BEEF-vdW run on Ca4Ag3AuPb8 [No. 121] (remark: doubtful: it includes the strain energy of another functional's geometry) finished: formation energy referenced to the P4/nmm phases of CaAgPb2 and CaAuPb2 = 0.134 meV atom⁻¹